First-principles data

TlMg3Zn8Te12 in P1 / HSEsol / computed band gap with spin-orbit coupling: 0.79 eV / density: 5.36 g/cm³ / energy above competing phases: 45 meV/atom
Hf11MoN16 in P-4 / r2SCANh / computed band gap with spin-orbit coupling: 0.64 eV / density: 12.79 g/cm³ / energy above competing phases: 164 meV/atom
Li17Zr9N17 in P3m1 / r2SCANh / computed band gap with spin-orbit coupling: 1.62 eV / density: 4.32 g/cm³ / energy above competing phases: 42 meV/atom
BiMg16Sb7N24 in Pm / r2SCANh / computed band gap with spin-orbit coupling: 2.46 eV / density: 4.58 g/cm³ / energy above competing phases: 48 meV/atom
MgHf22MoO24N16 in Pmm2 / r2SCANh / computed band gap with spin-orbit coupling: 2.47 eV / density: 8.77 g/cm³ / energy above competing phases: 85 meV/atom
Cs4Ni2Te5S in P1, gap: HSE06, wavelength: 589, thickness: 500 / HSE06 (with r2SCAN's spin-orbit coupling added) / computed band gap with spin-orbit coupling: 1.55 eV / computed excess of the least direct gap over the band gap with spin-orbit coupling: 0.02 eV
TcIn7Ga24P32 in P-43m / r2SCANh / computed band gap with spin-orbit coupling: 1.54 eV / density: 4.36 g/cm³ / energy above competing phases: 53 meV/atom
Pb16PdZr3Ti12O48 in P4mm / HSEsol / computed band gap with spin-orbit coupling: 2.15 eV / density: 8.24 g/cm³ / energy above competing phases: 32 meV/atom
Ca8PtGe15O40 in Pm / r2SCANh / computed band gap with spin-orbit coupling: 2.74 eV / density: 5.40 g/cm³ / energy above competing phases: 23 meV/atom
LiZn6Al17Te32 in P1 / DFT-HSE06 / computed band gap with spin-orbit coupling: 2.04 eV / density: 4.68 g/cm³ / energy above competing phases: 12 meV/atom
ordered Cu2W0.25Mo0.75Te4 in P-4m2 / DFT-HSE06 / computed band gap with spin-orbit coupling: 0.76 eV
NiAl32Sb32 in P-43m / DFT-HSE06 / computed band gap with spin-orbit coupling: 1.11 eV
CdZn3Sn4N8 in C2 / DFT-HSE06 / computed band gap with spin-orbit coupling: 0.91 eV
Cs8MnSn8I7O48 in P312 / r2SCANh / computed band gap with spin-orbit coupling: 1.58 eV / density: 4.71 g/cm³ / energy above competing phases: 103 meV/atom
ReSb5O12(SO4)4 in P-1 / DFT-HSE06 / computed band gap with spin-orbit coupling: 2.90 eV
Ag32O16N16SeS7 in P1 / r2SCANh / computed band gap with spin-orbit coupling: 1.67 eV / density: 6.44 g/cm³ / energy above competing phases: 441 meV/atom
Bi7As9O24 in P1 / DFT-HSE06 / computed band gap with spin-orbit coupling: 3.35 eV
K7SmIrTa7O24 in P1 / r2SCANh (remark: 4f levels left out) / computed band gap with spin-orbit coupling: 1.66 eV
Mg8CdMo15O32 in Cm / r2SCAN+U / computed band gap with spin-orbit coupling: 1.04 eV
La8AuGaAl6O24 in P-1 / r2SCANh / computed band gap with spin-orbit coupling: 2.08 eV / density: 6.99 g/cm³ / energy above competing phases: 90 meV/atom
Mg24Zn7RuO32 in Pm-3m / DFT-HSE06 / computed band gap with spin-orbit coupling: 2.76 eV
Ba9Zr8TeO27 in Cm / DFT-HSE06 / computed band gap with spin-orbit coupling: 2.58 eV
Cu5GaSi2Se8 in P1 / r2SCANh / computed band gap with spin-orbit coupling: 0.75 eV / density: 5.31 g/cm³ / energy above competing phases: 27 meV/atom
Ca23HgSn4O32 in Cmmm / r2SCANh / computed band gap with spin-orbit coupling: 3.65 eV / density: 4.07 g/cm³ / energy above competing phases: 25 meV/atom
Y4AuTa11O36 in P-1 / r2SCANh / computed band gap with spin-orbit coupling: 2.39 eV / density: 8.13 g/cm³ / energy above competing phases: 46 meV/atom
LiTlMg2Zn4S8 in P-4 / DFT-HSE06 / computed band gap with spin-orbit coupling: 2.61 eV
CuMg23Mo7ReN32 in Cm / r2SCANh / computed band gap with spin-orbit coupling: 2.59 eV / density: 3.95 g/cm³ / energy above competing phases: 8 meV/atom
Mn3FeAl2Ta2N8 in Pc / DFT-HSE06 / computed band gap with spin-orbit coupling: 2.71 eV
TlRe8Te8Se8Cl31 in P1 / HSE06+D3 / computed band gap with spin-orbit coupling: 1.89 eV / density: 4.96 g/cm³ / energy above competing phases: 26 meV/atom
Mg8Zn3GaSe12 in Cm / HSEsol / computed band gap with spin-orbit coupling: 1.01 eV / density: 3.91 g/cm³ / energy above competing phases: 76 meV/atom
HgCd7Te8 in F-43m / HSE06+D3 / computed band gap with spin-orbit coupling: 1.08 eV / density: 6.23 g/cm³ / energy above competing phases: 4 meV/atom
Sn12Ge11TeO48 in Cmmm / B3LYP / computed band gap with spin-orbit coupling: 1.93 eV / density: 6.47 g/cm³ / energy above competing phases: 105 meV/atom